When CdHg₃Te₄ (cadmium mercury telluride) (Amm2) is calculated with WC (remark: doubtful: it includes the strain energy of another functional's geometry), the mixing enthalpy with respect to P42/mnm CdTe and P42/mnm HgTe is 5.578 meV per atom.
When Cd₃HgTe₄ (cadmium mercury telluride) (Amm2) is calculated with PBEsol, the mixing enthalpy with respect to P42/mnm CdTe and P42/mnm HgTe is 3.613 meV per atom.